Simulation summary

formula	symmetry	system	functional	remark	result	measured
Ge$_{3}$SeTe$_{2}$(11-20) surface	P3m1	10.2 Å film	HSE06 hybrid DFT	-	calculated smallest direct gap 1.302 eV	-
Nb$_{4}$WSe$_{10}$	Cm	V$_{Se}$ (q = 0) (site 6 of 10), 45-atom cell	r2SCAN meta-GGA	-	density of states within about 0.4 eV of the Fermi level 0.568 states/eV per atom	-
WVO$_{4}$(110) surface	I4$_{1}$md	9.4 Å film	r2SCAN meta-GGA	-	work function 5.36 eV	-
CoNi$_{4}$	C2/m	-	r2SCAN meta-GGA	-	density of states within about 0.4 eV of the Fermi level 1.107 states/eV per atom; spin polarisation near the Fermi level -74.75 %; largest spin moment on one atom 1.906 μB	-
Y$_{3}$PSb$_{2}$(100) surface	I4/mmm	8.4 Å film	WC	-	work function 3.56 eV	-
MgV$_{2}$Ga$_{4}$	I4/mmm	Zr$_{V}$, 1 in 8	r2SCAN meta-GGA	doubtful: the cells may be in different spin or electronic states, so their differences needn't come from the stated change	density of states within about 0.4 eV of the Fermi level 0.330 states/eV per atom	-
Zr$_{3}$GeO$_{8}$	I-42m	Mg$_{Ge}$, 1 in 4	GGA-PBEsol	doubtful: the moment doesn't fit the electron count, so bands are partly filled on this k-mesh	net spin moment of the cell 1.871 μB; largest spin moment on one atom 0.091 μB	-
rhenium(VI) oxide (ReO$_{3}$)	P6/mmm	(10-10) facet, 15.4 Å film	GGA-PBEsol	-	work function 6.47 eV	ReO3 (Pm-3m): work function 6.75 eV (polycrystalline thin film)
ordered In$_{0.25}$Ga$_{0.25}$Al$_{0.5}$N	P3m1	V$_{In}$ (q = 0) (site 2 of 2), 48-atom cell	HSE06 hybrid DFT	-	calculated widest gap near the Fermi level 0.503 eV; calculated gap between filled and empty levels 0.412 eV; net spin moment of the cell 3 μB; largest spin moment on one atom 0.667 μB	-
MgCdZn2Se4	P3m1	Al substituting for Zn (site 1 of 2), 1 in 8	r2SCAN meta-GGA	-	calculated widest gap near the Fermi level 1.417 eV; calculated gap between filled and empty levels 0.000 eV	-
Ir2In5	C2/c	(001) surface, 11.4 Å film	r²SCAN+SOC	-	work function 4.13 eV	-
Ca$_{6}$NiAs$_{2}$(10-10) surface	P-62m	6.8 Å film	PET-OMat-S (machine-learned potential)	-	surface energy 0.39 J/m²	-
AlB2-type manganese diboride	-	In$_{Mn}$, 1 in 8	GAM	doubtful: it relaxed to a cell whose proportions differ from the given one's by over 8%	density of states within about 0.4 eV of the Fermi level 0.258 states/eV per atom; spin polarisation near the Fermi level -6.57 %; net spin moment of the cell 3.804 μB; largest spin moment on one atom 2.628 μB	-
Ga$_{2}$Al	P4/mmm	In$_{Ga}$, 1 in 36	r2SCAN meta-GGA	-	lattice constant a 2.895 Å; lattice constant c 6.381 Å; mean distance from the doped site to its 9 nearest neighbours 2.937 Å; change in volume per atom 0.799 %	-
La$_{2}$AgAl$_{7}$	P-4m2	Ge$_{Al}$ (site 2 of 5), 1 in 28	GGA-PBEsol	-	substitution energy 0.18 eV	-
SrY$_{2}$F$_{8}$(001) surface	C2	15.4 Å film	r²SCAN+SOC	doubtful: it includes the strain energy of another functional's geometry	surface energy 0.63 J/m²	-